Simulation summary

Task: estimate the PBEsol on HSE06 geometries result for Mo on Ti's site in rutile TiO2 (P42/mnm) (charge -1, spin 3/2, about D2h symmetry, nucleus: Ti with 6 O at 1.92 to 2.00 Å, 3.56 Å from the atom with the most spin, mean of 4 alike) (remark: hardly checked against measurements for such a metal; much of the isotropic part may be the PAW potential's error; the orbital term is left out, and may be large).
Answer: ⁴⁷Ti Fermi contact term a_iso -0.45 MHz

Q: What does DFT-HSE06 give for an Au atom occupying a Ti lattice site (Au_Ti) in tetragonal STO (I4/mcm) (charge -2, spin 1/2, about C1 symmetry, nucleus: Ti with 6 O at 1.82 to 2.07 Å, 3.9 Å from the atom with the most spin) (remark: hardly checked against measurements for such a metal; this charge is never the stable one; some of the distortion may be the host's own)?
A: The ⁴⁷Ti Fermi contact term a_iso is -5.47 MHz and the dipolar hyperfine constant T for ⁴⁷Ti (A∥ = a_iso + 2T) is -1.20 MHz.